Calculated properties

Within RPBE//rev-vdW-DF2, the reaction W((CH3)3CN)2(N(CH3)2)2(g) + 12 HCHO(g) → W(s) + 6 C2H2(g) + 12 CO(g) + 21 H2(g) + 2 N2(g) (remark: this method missed its lab check, putting depositions too far uphill) is found to have an electronic contribution to the reaction energy of 22.02 eV, a free energy of reaction, ΔG_r, at 200 °C and a partial pressure of 1 bar for each gas of -0.46 eV, a free energy of reaction, ΔG_r, at 300 °C and a partial pressure of 1 bar for each gas of -4.18 eV and a free energy of reaction, ΔG_r, at 400 °C and a partial pressure of 1 bar for each gas of -7.95 eV.

Cd solute atom at an Ru lattice site, coherent TB on (111), in Ru (No. 225) was studied in DFT-r2SCAN (remark: this method missed its lab check; the reference site may not be converged), where its change in fault energy per 1% of sites, estimated for a dilute random solid solution equals 13.9 mJ/m².

Within BEEF-vdW on rev-vdW-DF2 geometries, an ordered monolayer of the aminosilane C8H21NSi (O-H* + R-SiMe2(NMe2) → O-SiMe2R* + HNMe2, R = butyl) on Si(111), with one OH on each top Si atom (remark: this kind of calculation missed its lab check) is found to have a packing density with the lowest energy per molecule among 2.23, 2.61 and 3.13 of 2.23 molecules/nm².

Within DFT-r2SCAN, an interstitial Ni atom in fluorinated silicate glass (SiOF) containing 7% F (charge state +1, averaged over cells) (remark: the glass is a bond-switching model) is found to have a QTAIM charge of Ni at the transition state of migration of 0.80 e, a total magnetic moment at the transition state of migration of 1 μB, a d_min(Ni–X), X = any atom, migration saddle point of 2.01 Å and a strain energy of the amorphous host at the migration saddle point of 0.58 eV.

The band of the antisymmetric deformation of CH3 bonded to C (4 modes per cell) at the reacting site after the step AlMe2(OiPr) → AlMe(OiPr)* + Me* on bare Mo(110) (1.1 nm² cell) was studied in r2SCAN+rVV10 (remark: such values missed their lab check in r2SCAN+rVV10; the product may have lower forms), where its ω_harm (lowest mode of the band) equals 1457 cm^-1 and its harmonic wavenumber of the highest mode in the band equals 1484 cm^-1.

Within DFT-r2SCAN, a Sb atom occupying a N lattice site in Nb₂N (No. 162) (lowest of the nonequivalent sites, elemental-reference or zero-vacancy-energy bounds for the rich limits, equilibrium with other compounds disregarded) (remark: not checked against measurements) is found to have a heat of solution of bulk antimony at the Nb-rich limit of 5.54 eV and a heat of solution of bulk antimony at the N-rich limit of 8.70 eV.

Within LAK ΔSCF on r2SCAN geometries, an In atom (with a share of the trapped electrons; neighbours O at 2.11, 2.19, 2.26 and 2.57 Å; nearest metal Zn at 2.57 Å; 1.8 Å from the defect) at an O vacancy holding one H (charge -1; as H on metal; the missing O was bonded to 1 In and 2 Zn; nearest metals Zn at 1.2 Å, In at 1.8 Å, Zn at 2.0 Å, Zn at 3.2 Å and Zn at 3.3 Å) in non-crystalline In–Ga–Zn oxide with [In]:[Ga]:[Zn] = 2:1:3 (remark: not checked against measurements; a learned potential made the glass; it may ionize in a larger cell; metals trap two of the electrons, and in HSE06 such forms are almost never as stable as charge +1; without the cell's charged background, about 0.2 eV higher per unit of positive charge) is found to have an In 3d core-level binding energy shift relative to the In average in the defect-free film of -0.60 eV.

Within transition-state theory on RPBE//r2SCAN+rVV10, the reaction O-InCl2* + Sb(SiMe3)3 → O-InCl(Sb(SiMe3)2)* + SiMe3Cl (ligand swap with a co-reactant; following O-H* + InCl3 → O-InCl2* + HCl; the grafted In is bonded to one O and one OH of the surface) on hydroxylated α-cristobalite SiO₂(101) with 4.9 single silanols per nm² (slab model with a 1.63 nm² lateral cell) (remark: not checked against measurements) is found to have a log10 of the rate constant in s⁻¹ from the adsorbed state at 100 °C of -7.0, a log10 of the rate constant in s⁻¹ from the adsorbed state at 200 °C of -2.9, a log10 of the rate constant in s⁻¹ from the adsorbed state at 300 °C of -0.2 and a log10 of the rate constant in s⁻¹ from the adsorbed state at 400 °C of 1.6.

Within DFT-PBEsol, the band of the antisymmetric N-H stretch of NH2 bonded to two Hf (one mode per cell) at the reacting site before the step N-H* + SiMe3(NMe2) → N-SiMe3* + HNMe2 on amine-functionalized monoclinic HfO₂(001) (3.8 bridging NH₂ per nm², 3.8 bridging OH per nm²) (computational cell 1.1 nm² in area) (remark: not checked against measurements) is found to have an infrared intensity per cell for polarization perpendicular to the surface of 1.9 km/mol.

gaseous Ti(NEtMe)2 (name: bis(ethylmethylamido)titanium) was studied in binary-encounter-Bethe (BEB) theory on G0W0 levels//ωB97X-D3(BJ) (remark: not checked against measurements), where its 8 eV total electron ionisation (EI) cross-section equals 0.498 Å², its 10 eV total electron ionisation (EI) cross-section equals 1.68 Å², its 12 eV total electron ionisation (EI) cross-section equals 3.04 Å², its 15 eV total electron ionisation (EI) cross-section equals 5.99 Å², its 20 eV total electron ionisation (EI) cross-section equals 12.2 Å² and its 30 eV total electron ionisation (EI) cross-section equals 20.8 Å².

rutile-phase TiO₂ doped substitutionally with 1 Er in place of Ti and interstitially with 1 H per 16 formula units (energetically preferred among sampled configurations, mechanically free, P1 structure) was studied in r2SCAN+rVV10 (remark: not checked against measurements; the rutile cell can't hold a distortion that may lower it), where its ECN of Er equals 6, its max. Er displacement from ideal site equals 0.05 Å, its max. O displacement from ideal site equals 0.28 Å, its average H–ligand bond length equals 0.980 Å, its smallest nearest-neighbor distance around H equals 0.980 Å and its ECN of H equals 1.

Within r2SCAN-D4/SMD//B3LYP-D4, HF attack on a Ti(OH)₃-OTi(OH)₃ cluster representing TiO₂ with Ti–O bond rupture in aqueous medium (no extra explicit H2O, [etchant] = 1 M, pathway where the new group coordinates to the metal first) (remark: this method missed its lab check; the metal has fewer neighbors than in many solids, so may react far more easily than its film; the metal may hold too few waters; ωB97M-V's barriers on metals are below measured ones; forms with a further bridge, which can be much lower, were left out) is found to have a Gibbs energy of activation at 25 °C taken as the largest increase from the reactants or any preceding minimum of 63.9 kJ mol⁻¹ and a log10 of the reaction rate per bond in 1/s from the Eyring equation at 25 °C with 1 M etchant of 1.6.